Task: estimate the HSE06 hybrid DFT result for the O-decorated V_P near the In-terminated interface of Al2O3 on InP(001) (2.0 Å inside InP from interface 1, the cation-terminated top InP (001) surface capped by Al2O3) (remark: one site in one model; includes a wider rearrangement of the stack; this method missed its lab check).
Answer: transition level above valence band of InP (+1/-1) 1.06 eV